First-principles data

TaI₂ClF₆ (space group C2/c)
functional: rev-vdW-DF2
heat of formation: -2.16 eV/atom